LAK on r2SCAN geometries predicts that a Ga atom (bonded to 4 O at 1.80 to 1.84 Å) in amorphous multicomponent oxide with In, Ga and Zn cations in a mole ratio of 1:4:1 (pristine, quenched model 4) (remark: such values missed their lab check; a learned potential made the glass) has a C_Q (e²qQ/h) of ⁷¹Ga of 12.2 MHz.

LAK on r2SCAN geometries gives a Ga atom (bonded to 4 O and 1 H; to 4 O without the defect; 1.79 Å from the defect) at interstitial H (charge -1; as H on metal; nearest metals Zn at 1.7 Å, Ga at 1.8 Å, Ga at 2.7 Å, Zn at 2.8 Å and Zn at 3.0 Å) in amorphous oxide of Ga and Zn in the atomic ratio 1:2 (remark: such values missed their lab check; a learned potential made the glass; usually not the lowest form at this charge; includes a lasting rearrangement of the glass; the sign means little, as η is near 1) a C_Q (e²qQ/h) of ⁷¹Ga of 4.3 MHz.